Simulation summary

## InGaZnO₄ glass, reaction Ga-O + H2 → Ga-H + H-O of one molecule with one Ga-O bond, one site selected for a low-lying product, d(Ga–O) = 1.84 Å, attacked Ga with 4 O neighbors, leaving O with 2 Ga and 1 Zn, ∠ at O = 89° and 96° from this bond
r2SCAN+rVV10 results
remark: a learned potential made the glass; reducing the cations instead may be far more favourable; leaves out any barrier to the bond's final parting
ZPE correction to the TS energy (relative to the gas-phase molecule and the empty glass): 0.09 eV

## carbon-doped oxide (SiCOH) with one CH3 for every three Si (amorphous Si₃₀C₁₀O₅₅H₃₀ model), reaction Si-CH3 + H2 → Si-H + CH4 of one molecule with one Si-CH3 bond, single site chosen for a low-energy product: bond length 1.83 Å, Si under attack with 3 O and 1 C neighbors, departing C with 3 H and 1 Si neighbors and angles to the bond of 110°, 111° and 112°
r2SCAN+rVV10 results
remark: the glass is a bond-switching model; other bonds change too
ZPE correction to the TS energy (relative to the gas-phase molecule and the empty glass): 0.13 eV

## α-cristobalite SiO2(101) with 4.9 single silanols per nm², reaction O-Mo(NtBu)2(NMe2)* + H → O-Mo(NtBu)2* + HNMe2 (ligand's removal by a hydrogen atom; following O-H* + Mo(NtBu)2(NMe2)2 → O-Mo(NtBu)2(NMe2)* + HNMe2; the grafted Mo is bonded to one O of the surface), 1.63 nm² cell
r2SCAN+rVV10 results
zero-point vibrational energy (ZPVE) correction to the TS energy, relative to the separated reactants: 0.15 eV
ZPE correction to the reaction energy, separated reactants → separated products: 0.26 eV

## amorphous SiBCN network in which 8% of the atoms are hydrogen (simulation cell Si₂₈B₂₄N₅₄C₈H₁₀), reaction B-C + H2 → B-H + H-C of one molecule with one B-C bond, one site selected for low TS energy, d(B–C) = 1.72 Å, attacked B with 1 N and 2 C neighbors, leaving C with 4 B, ∠B–C–B = 87°, 109°, 119° from the attacked bond
r2SCAN+rVV10 results
remark: the glass is a bond-switching model; other bonds change too; this glass's gap and easiest reactions may be those of defects
ZPE correction to the TS energy (relative to the gas-phase molecule and the empty glass): 0.18 eV

## Cl-passivated Si(001)-(2×1) with rebonded SB step edges, reaction SiH2(g) + Cl* → SiH2Cl* (insertion in a surface bond) at a surface Si atom that is rebonded to a step, 4.73 nm² surface cell
r2SCAN+rVV10 results
remark: a structure isn't fully relaxed
zero-point vibrational energy (ZPVE) correction to the TS energy, relative to the separated reactants: 0.10 eV
ΔE_ZPE of adsorption, prior to reaction: 0.16 eV

## bare Si(001)-2×1 surface with one P atom buried just below the reaction site, reaction PH3(g) → PH2* + H* (dissociative adsorption) at the two atoms of one dimer (bare Si and bare Si), 2.36 nm² surface cell
r2SCAN+rVV10 results
zero-point vibrational energy (ZPVE) correction to the TS energy, relative to the separated reactants: 0.01 eV
zero-point vibrational contribution to the energy of reaction, with the separated reactants as the zero of energy and the product as the final state: 0.06 eV

## Si-rich hydrogenated amorphous silicon nitride (a-SiN:H, 13 at.% H, Si₅₂N₅₆H₁₆ supercell), reaction Si-N + HF → Si-F + H-N of one molecule with one Si-N bond, at one 1.79 Å bond picked for a low product, with the attacked Si bonded to 3 N and 1 Si, and the leaving N to 3 Si at angles of 111° and 128° to the bond
r2SCAN+rVV10 results
remark: the glass is a bond-switching model; the highest of 2 saddles
ZPE correction to the TS energy (relative to the gas-phase molecule and the empty glass): 0.06 eV

## hydrogenated amorphous silicon carbonitride (SiCN:H) with 39% H (modelled as Si36N22C28H54), reaction Si-N + HF → Si-F + H-N of one molecule with one Si-N bond, at one 1.72 Å bond picked as typical, with the attacked Si bonded to 3 N and 1 C, and the leaving N to 1 H and 2 Si at angles of 118° and 128° to the bond
r2SCAN+rVV10 results
remark: the glass is a bond-switching model; other bonds change too; the highest of 3 saddles; rough, as the saddle's unstable mode wasn't resolved; a higher saddle may lie on the way
ZPE correction to the TS energy (relative to the gas-phase molecule and the empty glass): 0.13 eV

## NH₂/NH-terminated β-Si₃N₄(0001) (6.0 NH₂ nm⁻², 6.0 NH nm⁻²), reaction N-H* + Si2Cl6 → N-SiCl3* + SiHCl3 (first ligand exchange; SiCl3 = trichlorosilyl), 1.50 nm² surface cell
r2SCAN+rVV10 results
zero-point vibrational energy (ZPVE) correction to the TS energy, relative to the separated reactants: -0.11 eV
ZPE correction to the reaction energy, separated reactants → separated products: -0.07 eV

## Si₂N₂O glass, reaction Si-O + H2O → Si-OH + H-O of one molecule with one Si-O bond, local geometry of one 1.67 Å bond selected for low product-state energy: target Si linked to 2 O and 2 N, outgoing O to 2 Si with a bridging angle of 89°
r2SCAN+rVV10 results
remark: a learned potential made the glass; the highest of 2 saddles
ZPE correction to the TS energy (relative to the gas-phase molecule and the empty glass): 0.01 eV

## amorphous SiOCN network in which 11% of the atoms are hydrogen (simulation cell Si₄₀O₄₀N₁₈C₁₀H₁₄), reaction Si-O + HF → Si-F + H-O of one molecule with one Si-O bond, one typical bond, r = 1.62 Å, θ(Si–O–Si) = 120°, nearest neighbors of attacked Si: 3 O and 1 N, of leaving O: 2 Si
r2SCAN+rVV10 results
remark: the glass is a bond-switching model; the attacked bond doesn't fully break; a higher saddle may lie on the way
ZPE correction to the TS energy (relative to the gas-phase molecule and the empty glass): 0.03 eV

## Ru (0001), bare, reaction C6H6N* + H2 → aniline + H* at a full inhibitor layer of aniline (bound by aniline → C6H6N* + ½ H2; 1.9 per nm²), 1.57 nm² supercell
r2SCAN+rVV10 results
zero-point correction to the TS energy referenced to the separated reactants: 0.05 eV

## OH-covered Cu₂O(100) (5.6 bridging OH per nm²), a model for native Cu oxide, reaction O-H* + Hf(NO3)4 → O-Hf(NO3)3* + HNO3, 1.43 nm² supercell
r2SCAN+rVV10 results
zero-point correction to the TS energy referenced to the separated reactants: -0.04 eV

## a-HfO₂ surface, no adsorbates, ligand transfer O* + TiF4 → O-TiF3* + F*, which hands F to a top Hf atom (originally bonded to 5 O), 1.19 nm² surface cell
r2SCAN+rVV10 results
remark: one patch of a glass that a learned potential made
ZPE correction to ETS (referenced to separated reactants): 0.04 eV
difference in zero-point vibrational energy between the product and the separated reactants: 0.05 eV

## amorphous carbon-doped silicon oxide (SiCOH) with a methyl/Si molar ratio of unity (represented by Si₂₂C₂₂O₃₃H₆₆), reaction Si-O + HF → Si-F + H-O of one molecule with one Si-O bond, one bond chosen for a low TS, 1.63 Å long, coordination 3 O + 1 C at the attacked Si and 2 Si at the leaving O, angle at that O 132°
r2SCAN+rVV10 results
remark: the glass is a bond-switching model; the highest of 2 saddles; a higher saddle may lie on the way
ZPE correction to the TS energy (relative to the gas-phase molecule and the empty glass): 0.02 eV

## amorphous Nb2O5, reaction Nb-O + H2O → Nb-OH + H-O of one molecule with one Nb-O bond, at one 1.91 Å bond picked as typical, with the attacked Nb bonded to 5 O, and the leaving O to 2 Nb at an angle of 151° to the bond
r2SCAN+rVV10 results
remark: a learned potential made the glass; other bonds change too; the attacked bond doesn't fully break
ZPE correction to the TS energy (relative to the gas-phase molecule and the empty glass): 0.00 eV
zero-point energy correction to the reaction energy (relative to the free gas and the empty glass): 0.12 eV

## a-Si:H with 10 at.% H (H₁₂Si₁₀₈ model), reaction Si-Si + NH3 → Si-NH2 + H-Si of one molecule with one Si-Si bond, at one reaction site screened for a low transition-state energy, with a 2.49 Å bond, first shell of attacked Si: 4 Si, of leaving Si: 4 Si at 82°, 111° and 132° from that bond
r2SCAN+rVV10 results
remark: a learned potential made the glass; some cells of the glass have a lower form; the highest of 2 saddles
ZPE correction to the TS energy (relative to the gas-phase molecule and the empty glass): -0.10 eV

## clean Si(001) 2×1, reaction NH3(g) → NH2* + H* (dissociative adsorption) at the two atoms of one dimer (bare Ge and bare Ge), 2.36 nm² surface cell
r2SCAN+rVV10 results
zero-point vibrational energy (ZPVE) correction to the TS energy, relative to the separated reactants: -0.07 eV
zero-point vibrational contribution to the energy of reaction, with the separated reactants as the zero of energy and the product as the final state: -0.04 eV

## glassy HfF₄, ligand transfer F* + BCl3 → Cl* + BFCl2, which hands Cl to a top Hf atom (originally bonded to 6 F), 1.39 nm² surface cell
r2SCAN+rVV10 results
remark: one site of one small amorphous model
ZPE correction to ETS (referenced to separated reactants): 0.02 eV
zero-point vibrational energy correction to the adsorption energy before reaction: 0.04 eV
ZPE correction to the reaction energy (separated reactants → separated products): 0.02 eV

## phosphosilicate glass (PSG) with P:Si = 1:8 (Si₃₂P₄O₇₄ model), reaction P-O + NH3 → P-NH2 + H-O of one molecule with one P-O bond, one typical site, d(P–O) = 1.57 Å, ∠P–O–Si = 134°, attacked P coordination 4 O, leaving O coordination 1 P + 1 Si
r2SCAN+rVV10 results
remark: the glass is a bond-switching model; the highest of 2 saddles; the H passes by way of another atom; a higher saddle may lie on the way
ZPE correction to the TS energy (relative to the gas-phase molecule and the empty glass): -0.01 eV

## x = 1.75 composition of a-SiOₓ modeled by Si₄₀O₇₀, reaction Si-Si + HF → Si-F + H-Si of one molecule with one Si-Si bond, at one 2.29 Å bond selected for low transition-state energy, attacked Si coordinated by 3 O and 1 Si, leaving Si by 3 O and 1 Si, its other bonds at 100°, 109° and 120° to the breaking bond
r2SCAN+rVV10 results
remark: the glass is a bond-switching model; other bonds change too
ZPE correction to the TS energy (relative to the gas-phase molecule and the empty glass): -0.03 eV

## As₂Se₃ glass, reaction As-As + H2O → As-OH + H-As of one molecule with one As-As bond, at one 2.55 Å bond picked as typical, with the attacked As bonded to 2 Se and 1 As, and the leaving As to 2 Se and 1 As at angles of 101° and 103° to the bond
r2SCAN+rVV10 results
remark: a learned potential made the glass; the attacked bond doesn't fully break
ZPE correction to the TS energy (relative to the gas-phase molecule and the empty glass): -0.07 eV
zero-point energy correction to the reaction energy (relative to the free gas and the empty glass): -0.02 eV

## clean silicon (001) 2×1 surface with one gallium atom in the nearest like top-layer site not bonded to the site, reaction PH3(g) → PH2* + H* (dissociative adsorption) at the two atoms of one dimer (bare Si and bare Si), 2.36 nm² surface cell
r2SCAN+rVV10 results
zero-point vibrational energy (ZPVE) correction to the TS energy, relative to the separated reactants: 0.00 eV
zero-point vibrational contribution to the energy of reaction, with the separated reactants as the zero of energy and the product as the final state: 0.06 eV

## amorphous Zn2SiO4, reaction Si-O + H2O → Si-OH + H-O of one molecule with one Si-O bond, at one 1.62 Å bond picked for a low transition state, with the attacked Si bonded to 4 O, and the leaving O to 1 Si and 2 Zn at angles of 95° and 142° to the bond
r2SCAN+rVV10 results
remark: a learned potential made the glass; other bonds change too; rough, as the saddle's unstable mode wasn't resolved; the attacked bond doesn't fully break; includes a lasting rearrangement of the glass
ZPE correction to the TS energy (relative to the gas-phase molecule and the empty glass): 0.09 eV

## amorphous Hf2Si2O5N2, reaction Hf-N + H2O → Hf-OH + H-N of one molecule with one Hf-N bond, at one 2.17 Å bond picked as typical, with the attacked Hf bonded to 3 N and 5 O, and the leaving N to 1 Si and 3 Hf at angles of 90°, 109° and 125° to the bond
r2SCAN+rVV10 results
remark: a learned potential made the glass; other bonds change too; the attacked bond doesn't fully break; a higher saddle may lie on the way
ZPE correction to the TS energy (relative to the gas-phase molecule and the empty glass): -0.01 eV

## BPSG oxide with atomic ratios B/Si = 3/14 and P/Si = 2/14 (simulation cell Si₂₈B₆P₄O₇₅), reaction B-O + H2 → B-H + H-O of one molecule with one B-O bond, for one 1.37 Å B–O bond chosen for a low-energy transition state, attacked B bonded to 3 O, leaving O bonded to 1 B and 1 Si with a bond angle of 129°
r2SCAN+rVV10 results
remark: the glass is a bond-switching model; the highest of 2 saddles
ZPE correction to the TS energy (relative to the gas-phase molecule and the empty glass): 0.13 eV

## a-Al₂O₃ slab with 7.2 surface OH per nm², reaction CHO2* + H2 → HCOOH + H* at a full inhibitor layer of HCOOH (bound by HCOOH + OH* → CHO2* + H2O; 4.5 per nm²), 1.11 nm² supercell
r2SCAN+rVV10 results
remark: one patch of a glass that a learned potential made; the slab has a lower form
zero-point correction to the TS energy referenced to the separated reactants: 0.07 eV

## H-terminated GaN(0001)-(2×2) with N adatoms, reaction CH3(g) + H* → CH4(g) (abstraction by a radical) at a surface N adatom, 1.05 nm² surface cell
r2SCAN+rVV10 results
zero-point vibrational energy (ZPVE) correction to the TS energy, relative to the separated reactants: -0.03 eV
ZPE correction to the reaction energy, separated reactants → separated products: 0.09 eV

## hydrogenated amorphous silicon carbide (SiC:H) with 42% H (modelled as Si40C44H60), reaction Si-H + NH3 → Si-NH2 + H2 of one molecule with one Si-H bond, at one 1.49 Å bond picked for a low transition state, with the attacked Si bonded to 1 H and 3 C, and the leaving H to 1 Si
r2SCAN+rVV10 results
remark: the glass is a bond-switching model; the highest of 2 saddles; rough, as the saddle's unstable mode wasn't resolved
ZPE correction to the TS energy (relative to the gas-phase molecule and the empty glass): 0.09 eV

## 7 at.% F-doped silica glass (SiOF) modeled as Si₃₆F₈O₆₈, reaction Si-F + NH3 → Si-NH2 + HF of one molecule with one Si-F bond, at one 1.58 Å bond picked for a low transition state, with the attacked Si bonded to F at 1.58, O at 1.60, O at 1.61 and O at 1.62 Å, and the leaving F to Si at 1.58 Å, the 2nd of 2 such
r2SCAN+rVV10 results
remark: the glass is a bond-switching model; other bonds change too; the highest of 2 saddles; rough, as the saddle's unstable mode wasn't resolved
ZPE correction to the TS energy (relative to the gas-phase molecule and the empty glass): 0.03 eV

## organosilicate glass (SiCOH) with 25% of its bridges as Si-CH₂-Si (Si₃₂C₁₆O₄₈H₃₂ model), reaction Si-O + HBr → Si-Br + H-O of one molecule with one Si-O bond, single site chosen for a low-energy product: bond length 1.62 Å, Si under attack with 4 O neighbors, departing O with 2 Si neighbors and a bond angle of 131°
r2SCAN+rVV10 results
remark: the glass is a bond-switching model; the highest of 2 saddles; rough, as the saddle's unstable mode wasn't resolved
ZPE correction to the TS energy (relative to the gas-phase molecule and the empty glass): 0.13 eV

## porous OSG (SiCOH) network of composition Si₂₇C₁₈O₄₅H₅₄ with three Si atoms for every two methyl groups, reaction Si-O + HCl → Si-Cl + H-O of one molecule with one Si-O bond, one typical bond, r = 1.62 Å, θ(Si–O–Si) = 150°, nearest neighbors of attacked Si: 3 O and 1 C, of leaving O: 2 Si
r2SCAN+rVV10 results
remark: the glass is a bond-switching model; rough, as the saddle's unstable mode wasn't resolved
ZPE correction to the TS energy (relative to the gas-phase molecule and the empty glass): 0.11 eV